Computed values

According to r²SCAN with half a core hole, an O atom (neighbours Ga at 1.84 Å (which has 4 O), Ga at 1.91 Å (4 O), Ga at 1.96 Å (4 O)) in non-crystalline InGaZnO₄ formed by cooling at 270 kelvin per picosecond (defect-free, melt-quenched sample 3, broadened by 1 eV, energy scale aligned to the experimental peak of ZnO) (remark: not checked against measurements; a learned potential made the glass) has a X-ray absorption cross section at the single peak of the oxygen K edge of 1.48 Mb.